Calculated properties

Formula	System	Method	Remark	Infrared intensity I⊥ (per cell, field perpendicular to the surface plane) [km/mol]
α-cristobalite SiO₂(101) with a single-silanol density of 4.9 nm⁻²	band of the umbrella of CH3 bonded to Si (3 modes per cell) at the reacting site before the step O-SiMe3* + AlCl3 → O-AlCl2* + SiMe3Cl (earlier: SiMe3(NMe2) binds at O-H and loses NMe2 as HNMe2), 1.6 nm² supercell	r2SCAN+rVV10	not checked against measurements	20